Calculated properties

compound, space group, method, result, lab value
Y2ZrNiCu2Al3, Amm2, DFT-r2SCAN, field gradient Vzz (Y) -3.02 ×10²¹ V/m²; field gradient's asymmetry (Y) 0.75; field gradient Vzz (Zr) -1.59 ×10²¹ V/m²; field gradient's asymmetry (Zr) 0.01; quadrupole coupling size (Zr) 6.75 MHz; highest NQR line (Zr) 2.03 MHz, -
OsCuCl₆, C2/m, r2SCAN+rVV10, formation energy -0.71 eV/atom, -
Tl₄RbF₁₂, Im3̄m, DFT-r2SCAN, unscreened plasma energy of free electrons 2.70 eV; lowest plasmon 1.72 eV; interband onset 4.63 eV; width of clear window above plasmon 2.91 eV; sunlight absorbed by an opaque piece 59 %; daylight through a 10 nm film 99 %, -
Ti₂In₂MnS₆, C2/m, DFT-HSE06, calculated band gap 0.17 eV, -
Sn₄Pt₃IrSr₂, P4̄m2, DFT-r2SCAN, mean Bader basin volume (Sr) 18.9 Å³; mean Bader basin volume (Ir) 25.5 Å³; mean Bader basin volume (Pt) 27.2 Å³; mean Bader basin volume (Sn) 20.8 Å³, -
AgPd₃Ti₈, P4/mmm, DFT-r2SCAN, interband ε2 (0.5 eV) 36; interband ε2 (0.75 eV) 42; interband ε2 (1 eV) 35; interband ε2 (1.25 eV) 34; interband ε2 (1.5 eV) 38; interband ε2 (2 eV) 26, -
V₂MnMgO₆, Cm, r2SCAN+U, elastic constant (C46) 2.6 GPa, -
orthorhombic BIT, Aea2, DFT-r2SCAN, shear modulus 39.0 GPa; Young's modulus 100 GPa; Poisson ratio 0.28; density 7.80 g/cm³; hydrostatic bulk modulus 75.8 GPa; universal anisotropy index 2.1, density 7.85 g/cm³ (orthorhombic)
AlGaAu, P4₂/mmc, DFT-r2SCAN, field gradient Vzz (Ga) 2.16 ×10²¹ V/m²; field gradient's asymmetry (Ga) 0.00; quadrupole coupling size (Ga) 8.94 MHz; highest NQR line (Ga) 4.47 MHz; field gradient Vzz (Al) -0.68 ×10²¹ V/m²; field gradient's asymmetry (Al) 0.00, -
C₈H₈Br₂N₄O₂Re, C2/c, r2SCAN+rVV10, field gradient Vzz (Re) 47.3 ×10²¹ V/m²; field gradient's asymmetry (Re) 0.75; quadrupole coupling size (Re) 2219 MHz; highest NQR line (Re) 612 MHz; field gradient Vzz (O) -0.52 ×10²¹ V/m²; field gradient's asymmetry (O) 0.94, -
La₂GeB₂O₈, Pbcn, DFT-r2SCAN, bulk over shear modulus 2.03; longitudinal sound speed 6.38 km/s; transverse sound speed 3.48 km/s; mean sound speed 3.88 km/s; Debye temperature 508 K; minimum lattice thermal conductivity 1.4 W/(m K), -
Ti₆Bi₇CaO₂₄, P1, DFT-r2SCAN, gap slope with pressure -16.4 meV/GPa; calculated gap slope with log volume 1.39 eV; calculated least direct gap slope with log volume 2.26 eV; hydrostatic bulk modulus 84.9 GPa, -
Be (beryllium), Im3̄m, DFT-r2SCAN, elastic constant (C11) 162 GPa; elastic constant (C12) 119 GPa; elastic constant (C44) 200 GPa, -
Ni2GaTe3, P-3m1, r2SCAN+rVV10, states at Fermi level with spin-orbit coupling 0.35 per eV per atom, -
La4RuIr, C2/c, DFT-r2SCAN, "electrons per atom (filled shells, La 5d) 2.1; band centre from the Fermi level (filled shells, La 5d) -1.97 eV; electrons per atom (filled shells, La 4f) 0.2; band centre from the Fermi level (filled shells, La 4f) -2.04 eV; electrons per atom (filled shells, Ru 4d) 7.4; band centre from the Fermi level (filled shells, Ru 4d) -2.24 eV", -
Cu₉O₂₀P₄H₂, P1̄, DFT-r2SCAN, bulk over shear modulus 2.22; longitudinal sound speed 6.14 km/s; transverse sound speed 3.26 km/s; mean sound speed 3.64 km/s; Debye temperature 491 K; minimum lattice thermal conductivity 1.4 W/(m K), -
La2VPt3Si4, P-4m2, DFT-r2SCAN, "sizes of spin moments (with spin-orbit coupling, V) 1.93 μB", -
C₁₂H₁₂CoN₁₀O₂, P2₁/c, r2SCAN+rVV10, magnetic moment 0.00 μB/atom, -
CePd2As2, I4/mmm, DFT-r2SCAN, site moments (Ce) 0.94 μB, -
InZr₄Ge, P4/mcc, DFT-r2SCAN, states at the Fermi level 0.77 per eV per atom, -
C₁₂H₁₇PS, P1, r2SCAN+rVV10, electron density of states mass 9.1 m_e; effective density of conduction states at 300 K 6.9e+20 per cm³; distance to the next conduction band 0.07 eV; hole mass 8.6 m_e; hole density of states mass 11 m_e; effective density of valence states at 300 K 9.4e+20 per cm³, -
AlNi₈Gd₃, P6₃/mmc, DFT-r2SCAN, magnetisation 1.38 T; spin polarisation at Fermi level 47 %, -
BaSrCaBr6, P-31c, r2SCAN+SOC, valence spin splitting 0.00 meV; valence spin splitting coefficient α 0.00 eV Å; conduction spin splitting 0.00 meV; conduction spin splitting coefficient α 0.00 eV Å, -
RhSi₂O₁₃P₃, P321, r2SCAN shifted to the HSE06 gap, refractive index at long wavelengths 1.62; electronic permittivity 2.62; refractive index at 589 nm 1.64; birefringence at long wavelengths 0.014; birefringence at 589 nm 0.016; Abbe number 54, -
NiMn2N2, C2/m, DFT-r2SCAN, resistivity times mean free path along worst axis 42.0 ×10⁻¹⁶ Ω m², -
Sn₂Ni₂NbSc, Pmn2₁, r2SCAN shifted to the HSE06 gap, refractive index at long wavelengths 4.59; electronic permittivity 21.1; refractive index at 589 nm 5.31; birefringence at long wavelengths 0.034; birefringence at 589 nm 1.142; onset of direct absorption at 1 per μm 1.07 eV, -
PdY₂Ca, P4/mmm, DFT-r2SCAN, permittivity at 633 nm (ε1) -7.6; permittivity at 633 nm (ε2) 13, -
ZrPdBi₂O₆, C2, DFT-r2SCAN, bulk over shear modulus 2.73; longitudinal sound speed 4.35 km/s; transverse sound speed 2.16 km/s; mean sound speed 2.42 km/s; Debye temperature 298 K; minimum lattice thermal conductivity 0.82 W/(m K), -
ZnFe₃V₂, P4/mmm, DFT-r2SCAN, colour CIELAB (L*) 80; colour CIELAB (a*) 1; colour CIELAB (b*) 4; colour CIELAB (C*) 4, -
PdRhFe₆, Cmmm, DFT-r2SCAN, interband ε2 (3 eV) 16; interband ε2 (5 eV) 6.1, -
La₂PBr₂, P3̄m1, r2SCAN+rVV10, unscreened plasma energy of free electrons 2.87 eV; least unscreened plasma energy over polarisations 0.47 eV; lowest plasmon 1.41 eV; interband onset 1.75 eV; width of clear window above plasmon 0.34 eV; sunlight absorbed by an opaque piece 69 %, -
AlIrRh₆, P4/mmm, DFT-r2SCAN, interband ε2 (0.5 eV) 139; interband ε2 (0.75 eV) 97; interband ε2 (1 eV) 87; interband ε2 (1.25 eV) 88; interband ε2 (1.5 eV) 65; interband ε2 (2 eV) 35, -